With ωB97X-D3(BJ), we obtain for the transition state of the gas-phase silylation SiCl4 + SiH2Cl2 → SiHCl2SiCl3 + HCl (singlet path) an absolute value of the imaginary frequency of 1061 1/cm, a Si···H separation in the additional bonding contact between the reactants of 1.69 Å, a Mayer bond index of the additional Si–H bond joining the two reactants of 0.30 and a Hirshfeld group charge Q of the atoms originating from the first reactant of -0.13 e. With LDA, we obtain for polar orthorhombic (Pca21) Hf₀.₅Zr₀.₅O₂ ((101) film, +2% biaxial strain, Hf₁₆Zr₁₆O₆₄ SQS cell, single domain, axis 1 = long axis, axis 3 ∥ P (fluorite reference)) (remark: not checked against measurements) an e33 piezoelectric coefficient of -1.54 C/m², an e31 piezoelectric coefficient of -1.72 C/m², an e32 piezoelectric coefficient of -1.46 C/m², an e15 piezoelectric coefficient of -0.21 C/m² and an e24 piezoelectric coefficient of 0.83 C/m². With PBEsol, we obtain for Brᵢ diffusion in C (carbon) (space group Fd3̄m) (path: the lowest for long-range travel, charge +1) a migration energy barrier of 5.49 eV. With RPBE + a Boltzmann size-effect model, we obtain for cubic tantalum monocarbide (no grain boundaries, completely diffuse surface scattering, orientation average) (remark: not checked against measurements; its bulk resistivity comes from a calculation that missed its lab check; the phonons aren't converged) a resistivity at 295 K for a film thickness of 5 nm of 25.4 μΩ-cm, a resistivity at 295 K for a film thickness of 10 nm of 21.6 μΩ-cm, a resistivity at 295 K for a film thickness of 20 nm of 19.9 μΩ-cm and a resistivity at 295 K for a film thickness of 50 nm of 18.9 μΩ-cm. Calculations on a Ga atom (bonded to 4 O; 3.90 Å from the defect) at an O vacancy holding one H (charge -1; as H on metal; the missing O was bonded to 2 In and 1 Zn; nearest metals Zn at 1.7 Å, In at 1.7 Å, In at 2.3 Å, Zn at 3.2 Å and In at 3.3 Å) in low-density non-crystalline InGaZnO₄ (mass density 5.53 g/cm³) with r2SCAN (remark: such values missed their lab check; a learned potential made the glass; metals trap two of the electrons, and in HSE06 such forms are almost never as stable as charge +1) yield a C_Q(⁷¹Ga) of -14.4 MHz and a ηQ of 0.76. Calculations on the gas-phase dissociative ionization e⁻ + CoMe → Co⁺ + CH3 + 2 e⁻ with PBE0-D3(BJ)//ωB97X-D3(BJ) (remark: not checked against measurements; the double hybrid and the other functionals disagree) yield a thermodynamic threshold energy at 0 K of 9.97 eV. With HSE06 + Boltzmann transport with a constant mean free path, we obtain for NbRh3 (space group Pm-3m) (r2SCAN structure) (remark: the same calculation in r2SCAN missed its lab check) an ordinary Hall coefficient R0 in the weak-field limit at 295 K (negative for electron-like carriers) of 1.10 ×10⁻¹⁰ m³/C. With r2SCAN+rVV10, we obtain for one H2O molecule in hydrogenated amorphous silicon, with 10% H (modelled as H12Si108) (remark: not checked against measurements; a learned potential made the glass; for the intact gas, which may also react with the glass) a median over 5 cells of the minimum solution energy (relative to the free gas, negative if bound) of -0.50 eV and a median of the minimum-energy-site solution energies of 5 cells (ZPVE included, free gas as reference, negative means bound) of -0.46 eV. Calculations on the gas-phase dissociation (CH2SiH2)3⁺ → C3H11Si3 (SMILES [CH]1[SiH2]C[SiH2]C[SiH2]1) + H⁺ (parent molecule: 1,3,5-trisilacyclohexane) with ωB97M-V//ωB97X-D3(BJ) (remark: not checked against measurements) yield an energy change on dissociation at 0 K of 8.28 eV. With rev-vdW-DF2//r2SCAN+rVV10, we obtain for the reaction Ru(EtCp)2 → C14H17Ru* + H* (by C-H scission; Ru(EtCp)2 = bis(ethylcyclopentadienyl)ruthenium) at a full inhibitor layer of pyridine (bound by pyridine → C5H4N* + ½ H2; 4.7 per nm²), less one molecule per cell, on bare Cu(111) (1.48 nm² cell) (remark: not checked against measurements) a reaction energy to the adsorbed products, relative to the separated reactants of 0.97 eV. With LAK on r2SCAN geometries, we obtain for an O vacancy (charge +1; the missing O was bonded to 3 Ga; nearest metals Ga at 1.7 Å, Ga at 2.0 Å, Ga at 2.3 Å, Ga at 3.3 Å and Ga at 3.3 Å) in amorphous-phase Ga₂O₃ (remark: not checked against measurements; a learned potential made the glass; this form is never the stable one in HSE06) an rms width of the whole ESR spectrum from In, Ga and H hyperfine coupling of 68.0 mT, an rms EPR linewidth ΔB_rms (whole pattern, In, Ga and H hyperfine structure, top-contributing nucleus left out) of 25.7 mT and a spin PR (fraction of the ~180-atom supercell) of 0.044. With PBEsol, we obtain for wurtzite Al0.67Sc0.33N with In on 4.17% of the cation sites (stress-free, one quasi-random Al30Sc16In2N48 cell) (remark: not checked against measurements) a unit-cell edge length a of 3.283 Å and a c of 5.014 Å.